DFT results

| compound | case | method | remark | result |
|---|---|---|---|---|
| hydroxylated monoclinic HfO2(-111), with 2.3 terminal OH and 2.3 bridging OH per nm² | reaction O-H* + HfCp(NMe2)3 → O-Hf(C5H5)(NMe2)2* + HNMe2 (HfCp(NMe2)3 = (cyclopentadienyl)tris(dimethylamido)hafnium), 1.31 nm² cell, gas at 10 Pa | transition-state theory on ωB97M-V//r2SCAN+rVV10 | r2SCAN+rVV10 missed its lab check on sticking probabilities; a lower path may exist | log10 of the net turnover frequency in s⁻¹ at 150 °C, neglecting competing reactions 4.1; log10 of the net turnover frequency in s⁻¹ at 250 °C, neglecting competing reactions 4.1; log10 of the net turnover frequency in s⁻¹ at 350 °C, neglecting competing reactions 4.0; log10 of the net turnover frequency in s⁻¹ at 450 °C, neglecting competing reactions 3.9 |
| bare TiN(100) surface | reaction LaCp3 → La(C5H5)2* + C5H5* (LaCp3 = tris(cyclopentadienyl)lanthanum) at a full inhibitor layer of aniline (bound by aniline → C6H6N* + ½ H2; 4.5 per nm²), less one molecule per cell,, surface cell area 1.78 nm² | optB88-vdW//r2SCAN+rVV10 | not checked against measurements; from a constrained structure, not a true saddle; its electronic state is in doubt; the inhibitors move aside, over an unknown barrier | E_TS relative to the separated reactants 4.22 eV; E_a from the adsorbed state 5.44 eV; TS energy on the inhibited surface relative to that on the uninhibited surface, each at its best site 5.05 eV |